Computed values

zinc blende CdTe, V_Cd–F_Te pair, charge -1 by r2SCAN meta-GGA -> mean Bader charge on 2 Cd atoms at 5.0 Å from the defect centre 0.58 e, mean Bader charge on 2 Te atoms at 5.2 Å from the defect centre -0.60 e, Q_Cd (Bader, single atom at r = 6.2 Å from the defect centre) 0.59 e, mean Bader charge on 2 Cd atoms at 6.4 Å from the defect centre 0.59 e
single Cd atom on free-standing ML 1H-MoSe2 with a pair of nearest-neighbour vacant Se columns, where it lands by r2SCAN+rVV10 -> q_Bader(Cd) 0.38 e, Hirshfeld-partitioned spin magnetization on Cd 0.00 Bohr magnetons, net spin moment 0.0 Bohr magnetons, minimum Cd–Mo distance 2.74 Å, minimum Cd–Se distance 2.75 Å
TiSi2 (Fddd), Cd_i migration, axes a < b < c by r2SCAN meta-GGA -> Bader charge of Cd in the lowest-energy configuration -0.15 e, local magnetic moment on Cd in the most stable configuration 0 Bohr magnetons, relaxation volume Ω_rel of the lowest-energy state 27.9 Å^3, closest Cd-Si contact in the lowest-energy structure 2.60 Å, closest Cd-Ti contact in the lowest-energy structure 2.71 Å
Ni2Si (Pnma), Cd_Si center by r2SCAN meta-GGA -> Cd Bader charge 0.23 e, μ(Cd) 0 Bohr magnetons, V_rel 8.5 Å^3, minimum Cd-Ni distance 2.46 Å, minimum Cd-Si distance 3.06 Å
NbC (Fm-3m), Cd_Nb center by r2SCAN meta-GGA -> Cd Bader charge 0.97 e, μ(Cd) 0 Bohr magnetons, V_rel 4.1 Å^3, minimum Cd-C distance 2.34 Å
WSi2 (I4/mmm), vacancy-assisted Cd migration, on Si's site, paired with a vacancy of Si by r2SCAN meta-GGA -> net Bader charge of the Cd atom in the transition state -0.01 e, Cd magnetic moment at the saddle point 0 Bohr magnetons, relaxation volume at the saddle point 8.1 Å^3, d_min(Cd-Si) at the TS 2.60 Å, d_min(Cd-W) at the TS 2.69 Å
ScAl (Pm-3m), Cd migration by the vacancy mechanism, on Sc's site, paired with a vacancy of Sc by r2SCAN meta-GGA -> net Bader charge of the Cd atom in the transition state -0.59 e, Cd magnetic moment at the saddle point 0 Bohr magnetons, relaxation volume at the saddle point -1.0 Å^3, d_min(Cd-Al) at the TS 2.80 Å, d_min(Cd-Sc) at the TS 3.00 Å